Ca3GeSe4 (space group No. 31) was studied in r2SCAN+rVV10 (remark: or more), where its electron mass in the heaviest direction equals 50 mₑ and its hole mass in the heaviest direction equals 50 mₑ.
Al4As2O9 (space group P-3c1) was studied in DFT (r2SCAN) (remark: or more), where its electron mass in the heaviest direction equals 50 mₑ.